Q: What does GGA-PBEsol give for KAlBiH (P3m1) (remark: without LO-TO splitting)?
A: The highest zone-center phonon frequency is 1543 cm⁻¹.

Task: estimate the r²SCAN result for Mg8Al (I4/mmm) (remark: without LO-TO splitting).
Answer: highest zone-center phonon frequency 254 cm⁻¹

Q: What does SevenNet-l3i5 (machine-learned potential) give for In4CO4 (Cmc21) (remark: without LO-TO splitting)?
A: The highest zone-center phonon frequency is 656 cm⁻¹.

Task: estimate the HSE06+D3(BJ) result for C18H10S2 (P21/c) (remark: without LO-TO splitting).
Answer: highest zone-center phonon frequency 3232 cm⁻¹

Q: What does GFN1-xTB (tight binding) give for ZrGeSi4N8 (I-4) (remark: without LO-TO splitting)?
A: The highest zone-center phonon frequency is 848 cm⁻¹.

Task: estimate the MACE-MPA-0 (machine-learned potential) result for Sc3HfN4 (Cmmm) (remark: without LO-TO splitting).
Answer: highest zone-center phonon frequency 610 cm⁻¹

Q: What does PET-MAD-S 1.6 (machine-learned potential) give for Cd2ZnSb2 (P3m1) (remark: without LO-TO splitting)?
A: The highest zone-center phonon frequency is 149 cm⁻¹.

Task: estimate the GGA-PBEsol result for CuAg4Zn4 (I4/mmm) (remark: without LO-TO splitting).
Answer: highest zone-center phonon frequency 186 cm⁻¹

Task: estimate the PET-OMat-S (machine-learned potential) result for Hf6P2As (P-62m) (remark: without LO-TO splitting).
Answer: highest zone-center phonon frequency 281 cm⁻¹

Q: What does GGA-PBEsol give for CrRu2Rh6 (C2/m) (remark: without LO-TO splitting)?
A: The highest zone-center phonon frequency is 267 cm⁻¹.

Task: estimate the SevenNet-0+D3(BJ) (machine-learned potential) result for InAl6Sb7 (R3) (remark: without LO-TO splitting).
Answer: highest zone-center phonon frequency 298 cm⁻¹

Task: estimate the PET-OMat-S (machine-learned potential) result for CdZn4S2Se3 (I-4m2) (remark: without LO-TO splitting).
Answer: highest zone-center phonon frequency 297 cm⁻¹

Task: estimate the PET-OMat-S (machine-learned potential) result for Ce4Pt3Au (Pmm2) (remark: without LO-TO splitting).
Answer: highest zone-center phonon frequency 135 cm⁻¹

Task: estimate the GGA-PBEsol result for LaCoIrAsP (C222) (remark: without LO-TO splitting).
Answer: highest zone-center phonon frequency 402 cm⁻¹

Task: estimate the PET-OMat-S (machine-learned potential) result for TaFeAs (P-62m) (remark: without LO-TO splitting).
Answer: highest zone-center phonon frequency 292 cm⁻¹

Task: estimate the PET-OMat-S (machine-learned potential) result for HfZrNb4Mo2C6 (Pm) (remark: without LO-TO splitting).
Answer: highest zone-center phonon frequency 661 cm⁻¹

Task: estimate the GGA-PBEsol result for InGeSb (R3m) (remark: without LO-TO splitting).
Answer: highest zone-center phonon frequency 166 cm⁻¹

Q: What does r²SCAN give for vanadyl phosphate (P42/mbc) (remark: without LO-TO splitting)?
A: The highest zone-center phonon frequency is 1207 cm⁻¹.

Task: estimate the HSE result for TiPt2Al (P4/mmm) (-2% biaxial strain in the (001) plane) (remark: without LO-TO splitting).
Answer: highest zone-center phonon frequency 375 cm⁻¹

Task: estimate the PET-OMAD-S (machine-learned potential) result for YHf3N4 (P63/mmc) (remark: without LO-TO splitting).
Answer: highest zone-center phonon frequency 552 cm⁻¹

Q: What does SevenNet-l3i5 (machine-learned potential) give for Ca2TeF2 (P-3m1) (remark: without LO-TO splitting)?
A: The highest zone-center phonon frequency is 282 cm⁻¹.

Task: estimate the PET-OMat-S (machine-learned potential) result for CoFeAs (P4/nmm) (remark: without LO-TO splitting).
Answer: highest zone-center phonon frequency 307 cm⁻¹

Task: estimate the PET-OMat-S (machine-learned potential) result for TaNb10 (C2/m) (remark: without LO-TO splitting).
Answer: highest zone-center phonon frequency 202 cm⁻¹

Q: What does rVV10 give for C10H10Br2CdN6O2 (P-1) (remark: without LO-TO splitting)?
A: The highest zone-center phonon frequency is 3417 cm⁻¹.

Task: estimate the PET-OMAD-S (machine-learned potential) result for BeZn3Te3S (R3m) (remark: without LO-TO splitting).
Answer: highest zone-center phonon frequency 450 cm⁻¹

Q: What does MACE-MPA-0 (machine-learned potential) give for La2Cu2AlInGa4 (Pmm2) (remark: without LO-TO splitting)?
A: The highest zone-center phonon frequency is 260 cm⁻¹.

Task: estimate the GAM result for SnNi3S4 (P-43m) (remark: without LO-TO splitting).
Answer: highest zone-center phonon frequency 338 cm⁻¹

Q: What does GGA-PBEsol give for LaPdAl (C2/m) (remark: without LO-TO splitting)?
A: The highest zone-center phonon frequency is 301 cm⁻¹.

Task: estimate the GGA-PBEsol result for WMn2Ni (P4/mmm) (remark: without LO-TO splitting).
Answer: highest zone-center phonon frequency 286 cm⁻¹

Q: What does PET-OMAD-S (machine-learned potential) give for NbV5C3 (P31m) (remark: without LO-TO splitting)?
A: The highest zone-center phonon frequency is 737 cm⁻¹.

Q: What does GGA-PBEsol give for Y5As (R-3m) (remark: without LO-TO splitting)?
A: The highest zone-center phonon frequency is 226 cm⁻¹.

Task: estimate the PET-OMAD-S (machine-learned potential) result for Nb8In (I4/mmm) (remark: without LO-TO splitting).
Answer: highest zone-center phonon frequency 197 cm⁻¹